| formula | space group | functional | result |
|---|---|---|---|
| Rb3AgMn2Br9 | P-3m1, trigonal | r2SCAN+U+rVV10 | theoretical band gap E_g 0.0 eV |
| CoPtO2 (platinum cobalt oxide) | R-3m, rhombohedral | r2SCAN+U | ⟨V_Bader⟩(Co) 7.0 Å³; ⟨V_Bader⟩(Pt) 16.3 Å³; ⟨V_Bader⟩(O) 8.9 Å³ |
| C2H10AlN | P2_1/c, monoclinic | r2SCAN+rVV10 | convex hull distance ΔE_hull 267 meV atom⁻¹; E_coh 3.54 eV atom⁻¹; ρ 0.99 g cm⁻³ |
| La3ZrZn4 | P4/mmm, tetragonal | r²SCAN | 11 component of the elastic stiffness tensor in Voigt notation 66.8 GPa; 12 component of the elastic stiffness tensor in Voigt notation 45.9 GPa; 13 component of the elastic stiffness tensor in Voigt notation 54.5 GPa; 33 component of the elastic stiffness tensor in Voigt notation 79.3 GPa; 44 component of the elastic stiffness tensor in Voigt notation 35.2 GPa; 66 component of the elastic stiffness tensor in Voigt notation 42.1 GPa |
| Mg16InAl12 | Cm | r²SCAN | DOS(E_F) 0.33 per eV per atom |
| Sc2Rh5SnGe2 | P4/mbm, tetragonal | r²SCAN | per-atom electron population of the occupied Sc(3d) states 1.7; Sc 3d-band center vs. E_F (occupied states) -2.76 eV; per-atom electron population of the occupied Rh(4d) states 8.4; Rh 4d-band center vs. E_F (occupied states) -3.02 eV; per-atom electron population of the occupied Sn(5s) states 1.3; Sn 5s-band center vs. E_F (occupied states) -8.50 eV |
| MgAgInGa | R3m, rhombohedral | r²SCAN | Ga quadrupolar coupling constant C_Q (absolute value) 6.52 MHz; highest pure quadrupole resonance frequency of gallium 3.26 MHz |
| Zr2NiPdCu2Ga2 | P-4m2, tetragonal | r²SCAN | Ni quadrupolar coupling constant C_Q (absolute value) 0.729 MHz; highest pure quadrupole resonance frequency of nickel 0.364 MHz; electric field gradient V_zz at Pd -0.19 ×10²¹ V/m²; (V_xx − V_yy)/V_zz at the Pd site 0.00; Pd quadrupolar coupling constant C_Q (absolute value) 2.97 MHz; highest pure quadrupole resonance frequency of palladium 0.890 MHz |
| Rh2TaIn | P4/mmm, tetragonal | r²SCAN | theoretical band gap E_g 0.0 eV |
| Ag2TiV2Se6 | C2/m, monoclinic | r²SCAN | net magnetization 0.4 μB/atom |
| BaZnOTe | P63mc | r2SCAN+rVV10 | electric field gradient V_zz at Te -15.5 ×10²¹ V/m²; (V_xx − V_yy)/V_zz at the Te site 0.00 |
| MgAg8In2 | C2/m, monoclinic | r²SCAN | reflectance at 450 nm 72 %; reflectance at 550 nm 75 %; reflectance at 633 nm 76 %; reflectance at 650 nm 77 % |
| Ba3InAl2O8 | C2/m, monoclinic | r²SCAN | electron density-of-states effective mass 5.6 m_e; N_c at 300 K 3.3e+20 cm⁻³; spacing of the two lowest conduction bands in the spin channel of the CBM 3.90 eV; opposite-spin CB edge relative to the overall CB minimum 3.14 eV; hole eff. mass 2.9 m_e; hole DOS effective mass 4.8 m_e |
| Ba6Sr | R-3m, rhombohedral | r²SCAN | net magnetization 0.0 μB/atom |
| Y3Ir2PdIn2Sn | Amm2 | r²SCAN | In quadrupolar coupling constant C_Q (absolute value) 68.3 MHz; highest pure quadrupole resonance frequency of indium 10.5 MHz; electric field gradient V_zz at Sn -7.78 ×10²¹ V/m²; (V_xx − V_yy)/V_zz at the Sn site 0.54 |
| LiSr2GeH | P2_1/m, monoclinic | r²SCAN | energy spacing of the two uppermost valence bands 0.08 eV |
| PaOS | P4/nmm, tetragonal | r²SCAN | per-atom electron population of the occupied Pa(6d) states 1.7; band center ε_6d − E_VBM of occupied Pa states -5.47 eV; per-atom electron population of the occupied Pa(5f) states 1.7; band center ε_5f − E_VBM of occupied Pa states -2.14 eV; per-atom electron population of the occupied O(2p) states 4.6; band center ε_2p − E_VBM of occupied O states -5.84 eV |
| Sc4HfN5 | Immm, orthorhombic | r²SCAN | ⟨V_Bader⟩(Sc) 8.7 Å³; ⟨V_Bader⟩(Hf) 10.7 Å³; ⟨V_Bader⟩(N) 13.7 Å³ |
| Sr2Ti2O5 | Cmmm, orthorhombic | r²SCAN | Curie–Weiss temperature 369 K |
| TiAgAl2 | P4/mmm, tetragonal | r²SCAN | L* 77; a* coordinate in CIELAB color space 0.00; b* value 2; colour coordinate C* (CIELAB) 2 |
| Na2SrMnCl6 | R3 | r2SCAN+U+rVV10 | convex hull distance ΔE_hull 46 meV atom⁻¹; ρ 2.63 g cm⁻³ |
| LaAg2Ga2 | I4/mmm, tetragonal | r²SCAN | DOS(E_F) 0.47 per eV per atom |
| Ba2Ag5Zn5 | Pmmm | r²SCAN | L* 88; a* coordinate in CIELAB color space 0.00; b* value 2; colour coordinate C* (CIELAB) 2 |
| C21H25NO6 | P1, triclinic | r2SCAN+rVV10 | first-neighbor distance r(H–N) 1.02 angstrom; first-neighbor distance r(C–H) 1.08 angstrom; first-neighbor distance r(C–O) 1.21 angstrom; minimum C–C interatomic distance 1.37 angstrom |